HfNb2C2 (space group Immm) by r²SCAN, for its lowest face -> surface energy γ 2.18 J m⁻², WF 3.75 eV
Cs3AuGe4 (space group Pmmn) by r²SCAN+rVV10, for its lowest face -> surface energy γ 0.30 J m⁻², ionisation potential (IP) of the facet 1.14 eV
thorium orthogermanate (space group I41/amd, tetragonal) by r²SCAN, for its lowest face -> surface energy γ 0.86 J m⁻², ionisation potential (IP) of the facet 7.29 eV
Zr3Si2 (space group P4/mbm, tetragonal) by r²SCAN, for its lowest face -> surface energy γ 1.96 J m⁻², WF 3.94 eV
Ruddlesden-Popper Sr3Fe2O6 (space group I4/mmm) by r²SCAN, for its lowest face -> surface energy γ 0.74 J m⁻², ionisation potential (IP) of the facet 3.69 eV
PtNi2LaB (space group Imma, orthorhombic) by r²SCAN, for its lowest face -> surface energy γ 1.39 J m⁻², WF 3.29 eV
Hf3ScSi4 (space group Pmm2, orthorhombic) by r²SCAN, for its lowest face -> surface energy γ 1.56 J m⁻², WF 4.17 eV
Zr2ScTe4 (space group C2/m, monoclinic) by r²SCAN+rVV10, for its lowest face -> surface energy γ 0.42 J m⁻², WF 4.24 eV
In3ZnAg6 (space group P21/m, monoclinic) by r²SCAN, for its lowest face -> surface energy γ 0.61 J m⁻², WF 4.24 eV
fcc rhenium by r²SCAN, for its lowest face -> surface energy γ 2.61 J m⁻², WF 5.17 eV; vs lab value: Re (hcp, P63/mmc): work function 5 eV (photoelectric)
Zr2PSe2 (space group R-3m, rhombohedral) by r²SCAN+rVV10, for its lowest face -> surface energy γ 0.19 J m⁻², WF 5.46 eV
Nb3Si2 (space group P4/mbm) by r²SCAN, for its lowest face -> surface energy γ 2.13 J m⁻², WF 4.19 eV
Zr2O (space group P312) by r²SCAN, for its lowest face -> surface energy γ 1.67 J m⁻², WF 4.19 eV
AlCuGd (space group P-62m, hexagonal) by r²SCAN, for its lowest face -> surface energy γ 1.29 J m⁻², WF 3.66 eV
Sc3BiTe2 (space group Cmcm, orthorhombic) by r²SCAN+rVV10, for its lowest face -> surface energy γ 0.88 J m⁻², WF 4.06 eV
cubic gallium mononitride by r²SCAN+rVV10, for its lowest face -> surface energy γ 2.26 J m⁻², ionisation potential (IP) of the facet 5.97 eV
Rh2Mg9Ba (space group I41/amd, tetragonal) by r²SCAN, for its lowest face -> surface energy γ 0.79 J m⁻², WF 3.08 eV
Li9Nb14S28 (space group P-1) by r²SCAN, for its lowest face -> surface energy γ 0.36 J m⁻², WF 3.31 eV
InLa2Si2 (space group Pbam, orthorhombic) by r²SCAN+rVV10, for its lowest face -> surface energy γ 0.93 J m⁻², WF 3.29 eV
Hf4MgN5 (space group I4/m, tetragonal) by r²SCAN+rVV10, for its lowest face -> surface energy γ 1.94 J m⁻², WF 2.02 eV
Pt5MnGe (space group P4/mmm, tetragonal) by r²SCAN, for its lowest face -> surface energy γ 1.50 J m⁻², WF 5.07 eV
NbRuO4 (space group I41md, tetragonal) by r²SCAN, for its lowest face -> surface energy γ 1.08 J m⁻², WF 5.87 eV
barium hexatitanate (space group P-1, triclinic) by r²SCAN, for its lowest face -> surface energy γ 0.75 J m⁻², ionisation potential (IP) of the facet 7.37 eV
BiSnLa (space group Cmcm, orthorhombic) by r²SCAN+rVV10, for its lowest face -> surface energy γ 0.88 J m⁻², WF 3.78 eV